DFT results

| crystal | case | theory | remark | E_pot relative to the resting slab plus the isolated projectile [eV] |
|---|---|---|---|---|
| α-cristobalite SiO2(101) with 4.9 single silanols per nm², after adding 2.5 HF per nm² | one impact of a neutral 50 eV Ar atom, incident along the normal, on a line that passes 1.30 Å from O 1.1 Å below the top and 0.26 Å from Si 2.1 Å below the top, slab at 0 K, at the moment of the greatest force on the projectile | DFT (r2SCAN) | not checked against measurements; one trajectory, not a mean | 25.92 |